InCl<sub>3</sub> adsorbed on hydroxylated anatase TiO<sub>2</sub>(001) with 4.7 × 10¹⁴ terminal OH per cm² (undissociated, 0.78 molecules/nm²) was studied in r2SCAN+rVV10 (remark: not checked against measurements; the real surface's reconstruction is left out; counts from the monomer, though the vapour can be largely dimers), where its E<sub>ads</sub> (negative for stable adsorption) equals -1.74 eV. Within RPBE, the symmetric Σ9 [1-10] tilt grain boundary with (114) boundary plane in fcc Ir (remark: not checked against measurements; a lower structure may exist; the work of separation may be too high; may not be converged) is found to have a work of separation of 3.98 J m-2. The band of the antisymmetric Si-O stretch of O bonded to two Si (one mode per cell) at the reacting site after the step O-H* + SiMe2(NMe2)2 → O-SiMe2(NMe2)* + HNMe2 on α-cristobalite SiO<sub>2</sub>(101) slab bearing 4.9 single silanols (≡Si-OH) per square nanometer of surface (1.6 nm² surface cell) was studied in rev-vdW-DF2 (remark: the product may have lower forms), where its mean internuclear distance r of the bonds taking part in the stretch equals 1.634 Å. Off-center substitutional O at the Pt site in Al<sub>3</sub>Pt<sub>2</sub> [P-3m1] was studied in r2SCAN + defect scattering theory (remark: not checked against measurements), where its average residual resistivity per at.% over crystal directions, dilute limit equals 26.6 μΩ cm per at.%, its Δρ<sub>0</sub>,a/c in the dilute limit equals 21.2 μΩ cm per at.% and its specific residual resistivity along the c axis (dilute limit) equals 37.3 μΩ cm per at.%. A C interstitial defect (C<sub>i</sub>) in B-niobium pentoxide [C2/c] was studied in r2SCAN with HSE06 band edges + a polaron self-interaction correction (remark: a lower state may be missing; the host's gap is unsure), where its transition level (3+/4+) above E<sub>v</sub> equals 3.22 eV, its transition level (3+/4+) below E<sub>c</sub> equals 0.84 eV, its transition level (0/3+) above E<sub>v</sub> equals 3.61 eV and its transition level (0/3+) below E<sub>c</sub> equals 0.45 eV. the H-transfer step from adsorbed CH<sub>2</sub>C to the Ru(0001) surface, CH<sub>2</sub>C* → CHC* + H* was studied in rev-vdW-DF2 (remark: not checked against measurements), where its energy of reaction with all species adsorbed separately equals -0.10 eV. HfI<sub>4</sub> on p(2×1)-O/Mo(110), 0.5 ML O in threefold hollows (undissociated, 0.89 molecules/nm²) was studied in rev-vdW-DF2, where its min. d(Hf–O), adsorbate Hf to surface O equals 2.02 Å. A Zn atom (bonded to 4 O; 2.44 Å from the defect) at an O vacancy (charge +2; the missing O was bonded to 1 In, 1 Ga and 2 Zn; nearest metals In at 2.3 Å, Zn at 2.4 Å, Zn at 2.5 Å, Ga at 3.1 Å and Zn at 3.2 Å) in amorphous 4:1:1 indium-gallium-zinc oxide was studied in r2SCAN (remark: such values missed their lab check; a learned potential made the glass; includes a lasting rearrangement of the glass), where its C_Q(⁶⁷Zn) equals -29.8 MHz and its quadrupolar asymmetry parameter η<sub>Q</sub> equals 0.79. Within r2SCAN, an O atom (bonded to 3 In; 3.16 Å from the defect) at an O vacancy holding one H (charge -1; as H on metal; the missing O was bonded to 1 In and 2 Ga; nearest metals Ga at 1.9 Å, Ga at 2.1 Å, In at 2.2 Å, In at 3.5 Å and Ga at 3.7 Å) in amorphous In-Ga oxide (In:Ga = 1:1) (remark: not checked against measurements; a learned potential made the glass; metals trap two of the electrons, and in HSE06 such forms are almost never as stable as charge +1; without the cell's charged background, about 0.2 eV higher per unit of positive charge; with the core hole its sign may differ) is found to have an initial-state chemical shift of the O 1s binding energy from its mean in the defect-free film of -0.35 eV and a change in the atom's initial-state O 1s binding energy on introducing the defect of 0.02 eV. the F-transfer step from adsorbed CF<sub>3</sub> to the Rh(111) surface, CF<sub>3</sub>* → CF<sub>2</sub>* + F* was studied in rev-vdW-DF2 (remark: not checked against measurements), where its energy of reaction with all species adsorbed separately equals -0.09 eV. penetration of atomic nitrogen into the aluminum-terminated (100) surface of RuAl (N coverage 1.4 × 10¹⁴ cm⁻², on-surface → subsurface (to 2.15 Å depth), lowest-energy site for each) was studied in r2SCAN+rVV10 + harmonic transition-state theory on rescaled rev-vdW-DF2 geometries and vibrations (remark: not checked against measurements), where its lg(k/s⁻¹) at 200 °C equals -20.4, its lg(k/s⁻¹) at 300 °C equals -14.6 and its lg(k/s⁻¹) at 400 °C equals -10.5. Within r2SCAN+rVV10, the reaction Si-O + NH3 → Si-NH2 + H-O of one molecule with one Si-O bond in fluorosilicate glass (SiOF) with 7% F (modelled as Si36F8O68) (at one 1.62 Å bond picked as typical, with the attacked Si bonded to 4 O, and the leaving O to 2 Si at an angle of 142° to the bond) (remark: this method missed its lab check on reaction energies; the glass is a bond-switching model) is found to have an E(product) − E(empty glass) − E(free molecule) of 0.83 eV.